First-principles data

When an O vacancy near the a-Al2O3/ZnO(11-20) interface (interface 1, 2.3 Å into ZnO, 4×Zn coordination) is calculated with HISS (remark: one site in one model; shallow levels aren't counted), the stable charge state at the VBM of ZnO is 2 e and the stable charge state for the Fermi level at the ZnO conduction band minimum is 0.00 e.